[DFT (PBEsol)] cubic CoNiCuAl (space group F-43m, #216), Ga on the Al site, site fraction 1/8: substitutional energy = 0.37 eV
[SOGGA] monoclinic ordered Cd0.2Zn0.8Se0.4Te0.6 (space group Cm, #8), Bi on the Te site (next to 3 Cd and 1 Zn), site fraction 1/9 (remark: doubtful: it includes the strain energy of another functional's geometry): substitutional energy = 1.67 eV
[BEEF-vdW] orthorhombic TiNi4Cu3 (space group Fmmm, #69), Ta on the Ti site, site fraction 1/4 (remark: doubtful: it includes the strain energy of another functional's geometry): substitutional energy = 0.49 eV
[DFT-LDA] tetragonal Ti2MoAl5 (space group P4/mmm, #123), Hf on the Ti site (site 2 of 2), site fraction 1/8 (remark: doubtful: it includes the strain energy of another functional's geometry): substitutional energy = 0.22 eV
[r2SCAN meta-GGA] Sr2Ni4Ga3Sn (space group C222), Tl substituting for Ga (4-fold site), 1 in 9: substitutional energy = 0.82 eV
[DFT-LDA] Ga3SeS2, Pb substituting for Ga (site 4 of 6) in a sheet, 1 in 18 (remark: doubtful: it includes the strain energy of another functional's geometry): substitutional energy = 2.02 eV
[TM] hexagonal LiNbO2 (space group P63/mmc, #194), Co on the Li site, site fraction 1/8 (remark: doubtful: it includes the strain energy of another functional's geometry): substitutional energy = 4.41 eV
[PET-OMat-S+D3(BJ) (machine-learned potential)] chalcopyrite CuGaSe2, As on the Ga site, site fraction 1/8: substitutional energy = 2.12 eV
[DFT-LDA] monoclinic ordered Ga0.5Al0.5As0.875Sb0.125 (space group Cm, #8), Si on the Al site (site 4 of 4), site fraction 1/8 (remark: doubtful: it includes the strain energy of another functional's geometry): substitutional energy = 1.68 eV
[DFT (PBEsol)] ErAuCu4 (space group F-43m), Lu substituting for Er, 1 in 4: substitutional energy = -0.19 eV
[r²SCAN+SOC] tetragonal ordered SrPd2Ge1.5Si0.5 (space group P-4m2, #115), Au on the Pd site (site 3 of 3), site fraction 1/16 (remark: doubtful: it includes the strain energy of another functional's geometry): substitutional energy = 0.41 eV
[HSE06 hybrid DFT] monoclinic MnFe5Co6 (space group C2/m, #12), Pt on the Co site (next to 6 Fe and 2 Mn), site fraction 1/12 (remark: doubtful: it includes the strain energy of another functional's geometry): substitutional energy = -0.69 eV